First-principles data

[WC] hexagonal BaTlSb(10-10) surface (P63mc), 4.2 Å film: E_vac − E_CBM = 2.74 eV
[PET-OMAD-S (machine-learned potential)] monoclinic La6GeSe5 (C2/m) (remark: without LO-TO splitting): highest phonon wavenumber at q = 0 (without LO–TO splitting) = 162 cm-1
[TM] tetragonal ScTiAl6 (P4/mmm), neutral Sc_{Al} defect (next to 8 Al and 4 Ti), 32-atom cell, from the pure elements (remark: doubtful: it includes the strain energy of another functional's geometry): E_form = 0.46 eV
[GGA-PBEsol] cubic V(10-10) surface (Im-3m), 11.1 Å film: surface formation energy = 2.97 J/m2; vs expt.: V (bcc, Im-3m): mean surface energy = 2.5 J/m²